Q: What does r2SCAN+rVV10 give for wz-BeO with a cation-site Mg concentration of 4.17% (stress-free, one quasi-random Be46Mg2O48 cell, uniform polarization reversal through the layered hexagonal structure)?
A: The saddle-point volume per cation site is 16.19 Å³, the transition-state c/a ratio is 1.870 and the computed energy band gap (at the transition state) is 6.55 eV.

Q: What does r²SCAN give for an O atom (bonded to 2 Ga and 1 Zn; 3.81 Å from the defect) at interstitial H (charge -1; as a hydroxyl; nearest metals Ga at 2.4 Å, Zn at 2.5 Å, Ga at 2.7 Å, Zn at 2.8 Å and Ga at 2.9 Å) in amorphous Ga-Zn oxide (Ga:Zn = 2:1) (remark: not checked against measurements; a learned potential made the glass; metals trap two of the electrons; includes a lasting rearrangement of the glass; without the cell's charged background, about 0.2 eV higher per unit of positive charge; with the core hole its sign may differ)?
A: The O 1s BE shift (initial state only) vs. mean O BE of the defect-free film is -0.14 eV and the initial-state oxygen 1s core-electron binding energy minus that of the same atom without the defect is 0.10 eV.

Task: estimate the rev-vdW-DF2//r2SCAN+rVV10 result for the reaction SiH3* → SiH2* + H* (decomposition of an adsorbed fragment; the group's H moves to a surface Ge atom that is three or more bonds from its site, and its Si atom bonds to a surface Ge atom that is two bonds from its site) at the two atoms of one dimer (Ge-SiH3 and Ge-H) on otherwise clean Ge(001)-2×1, strained by −3.0% in its plane (2.41 nm² cell) (remark: r2SCAN+rVV10 missed its lab check on barriers; a lower path may exist; a state with two lone dangling bonds may have a lower, spin-polarized form).
Answer: activation barrier 1.42 eV and reverse reaction barrier 0.90 eV

Q: What does PBE0-D3(BJ)/SMD//B3LYP-D4 give for Si-Si cleavage by OH⁻(aq) in silicon modeled as the SiF3-SiF3 cluster (3 further explicit waters, etchant at 1 mol/L, associative path) (remark: this method missed its lab check; in ωB97M-V/SMD it lies below a neighboring minimum, so is no barrier from that side)?
A: The Gibbs energy of the fourth transition state relative to the separated reactants (Si-O forms and 2 H transfers, 25 °C) is -90.2 kJ/mol.

Q: What does PBEsol on HSE06 geometries give for an O vacancy with 2 N in place of 2 O beside it (charge +6; 0.1 Å into the amorphous Al2O3 from the interface; nearest its centre are N at 0.4 Å, N at 0.9 Å and Al at 2.3 Å) in a stack of amorphous Al2O3 film on amorphous InGaZnO4 (remark: atoms' shifts narrowly missed their lab check; one small model of the interface; includes a wider rearrangement of the stack; an unsure alignment; atoms move off their sites)?
A: The initial-state Al 2p binding energy shift due to the defect, for a single atom 3.6 Å from the defect centre is 1.70 eV, the initial-state Al 2p binding energy shift due to the defect, for a single atom 3.7 Å from the defect centre is 1.11 eV, the initial-state Zn 2p binding energy shift due to the defect, for a single atom 3.7 Å from the defect centre is 1.00 eV, the initial-state O 1s binding energy shift due to the defect, for a single atom 3.7 Å from the defect centre is 1.01 eV, the initial-state O 1s binding energy shift due to the defect, for a single atom 3.8 Å from the defect centre is 0.61 eV and the initial-state Ga 2p binding energy shift due to the defect, for a single atom 3.9 Å from the defect centre is 0.94 eV.

Task: estimate the r2SCAN+rVV10 on rescaled rev-vdW-DF2 geometries result for H diffusing inward at the Si-terminated hexagonal MoSi2(10-11) surface (the most weakly bound atom of an adsorbed layer of 9.8 H atoms/nm² (7 per cell), with the others left on the surface, from its most stable site on the surface to that up to 2.15 Å deep) (remark: not checked against measurements).
Answer: effective barrier for the overall process, ZPE not included 1.36 eV

Task: estimate the r²SCAN result for the Mo_In–N_O center in c-In2O3 (charge +2, on the In site with 6 O at 2.13 to 2.23 Å).
Answer: O Bader charge (one atom, 2.1 Å from the defect center) -1.19 e, Bader charge on a single O atom at 2.3 Å from the defect centre, the lower of 2 distinct values there -1.27 e, Bader charge of one O atom 2.3 Å from the defect center (higher value of the 2 types at that distance) -1.17 e, O Bader charge (one atom, 2.4 Å from the defect center) -1.18 e, In Bader charge (one atom, 2.8 Å from the defect center) 1.92 e and mean Bader charge per atom for 2 In atoms lying 3.0 Å from the defect center 1.92 e

Task: estimate the r2SCAN+rVV10 result for a top Ga atom (originally bonded to 3 O) carrying 3 Cl and 1 TMEDA (the surface has 3 H on its O atoms; TMEDA = tetramethylethylenediamine) on clean β-Ga2O3(010) surface (1.37 nm² cell) (remark: a state may be metastable; the surface is metastable, as it has a lower form).
Answer: Δz(Ga), outward positive 1.95 Å and remaining back-bond count of the Ga atom to the surface 2

Task: estimate the rev-vdW-DF2 result for I atom transfer from adsorbed SiI3N(CH3)2 to the Si-terminated Mo5Si3(110) surface, leaving SiI2N(CH3)2* (remark: this method missed its lab check; no saddle was found on the path).
Answer: barrier along the proposed path, relative to the adsorbed reactant 0.05 eV and maximum energy along the proposed reaction path, relative to the gas-phase reactant -0.98 eV

Q: What does GGA-PBEsol give for the band of the rock of CH3 bonded to N (mixed with the antisymmetric N-C stretch of CH3 bonded to N; the 4th highest in wavenumber of 4 such; one mode per cell) at the reacting site after the step SiMe3(NMe2) → SiMe3* + NMe2* on bare α-quartz SiO2(0001), closed by siloxane bridges (1.4 nm² cell) (remark: not checked against measurements; the product may have lower forms; rough, from few k-points)?
A: The IR band intensity per simulation cell (sum over both field directions parallel to the surface) is 2.7 km/mol.

Task: estimate the r2SCAN molecular dynamics result for the Te recoil in Sb2Te3 (tetradymite structure, bonded to 6 Sb, 140-atom cell at 0 K, at r2SCAN+rVV10's lattice, kicked about 3° off [10-10], 36° from pointing at a bonded neighbour, on a line that passes 1.9 Å from the Sb atom 2.6 Å ahead, one trajectory after a recoil of 10.9 eV).
Answer: E_kin of the PKA at 883.09 fs 0.28 eV

Task: estimate the r2SCAN on HSE06 geometries result for the F_O–Ti_Hf center in HfZrO4 in Pc, #7 (polar orthorhombic phase, Hf and Zr in alternate (001) planes, charge -1, spin 1, on the O site with 2 Hf and 1 Zr at a mean 2.11 Å, about C1 symmetry, nucleus: O with 2 Zr at 2.09 to 2.21 Å, 1 Hf at 2.13 Å and 1 Ti at 2.22 Å, 2.22 Å from the atom with the most spin).
Answer: ¹⁷O NQCC -1.19 MHz and local spin population from Voronoi analysis 0.038 electrons

Q: What does r2SCAN+rVV10 give for polar orthorhombic HfO2 (space group Pca2_1) with 6.25% of the cations replaced by Sc and 3.12% by Mo (stress-free, one quasi-random Hf29Sc2MoO64 cell) (remark: not checked against measurements)?
A: The computed energy band gap (counting any defect levels) is 2.13 eV.

Q: What does r2SCAN ΔSCF on r2SCAN+rVV10 geometries give for a surface O atom (bonded to 3 La, and to Al of the adsorbate; 0.8 Å below the adsorbate-free surface's top heavy atom) beside the adsorbed product of the step O-AlEt2* + H2O → O-AlEt(OH)* + C2H6 (earlier: AlEt3 monomer binds at O-H and loses Et as C2H6) on hydroxylated (0001) surface of hexagonal La2O3 with 10.0 OH groups per nm² (coverage 0.83 per nm²) (remark: its lab check passed, but had no case like this; one of several forms of this termination; the surface is metastable, as it has a lower form; the substrate's O line converged slowly; the product may have lower forms)?
A: The ΔBE_initial(O 1s) vs. substrate peak is 0.14 eV.

Task: estimate the transition-state theory with Eckart tunneling on ωB97M-V//ωB97X-D3(BJ) result for the gas-phase formation of TaBrI4 and HI from TaI5 and HBr by protonolysis (remark: this method missed its lab check on rates).
Answer: common logarithm of the limiting high-pressure reaction probability per collision at 100 °C -6.5, common logarithm of the limiting high-pressure reaction probability per collision at 200 °C -6.0, common logarithm of the limiting high-pressure reaction probability per collision at 300 °C -5.6 and common logarithm of the limiting high-pressure reaction probability per collision at 400 °C -5.3

Q: What does r2SCAN+rVV10//rev-vdW-DF2 give for the reaction HI* → H* + I* on Al/Ni-terminated NiAl(110) precovered with 7.5 I per nm² (0.94 nm² cell) (remark: the same calculation in rev-vdW-DF2 missed its lab check on clean surfaces' barriers; the layer rearranges into a higher form than its reference, and a lower one may exist; the barrier may be too high, as the path starts above the reactants' lowest state)?
A: The reverse barrier height, Eb,rev, from products at infinite separation on the surface is 0.89 eV.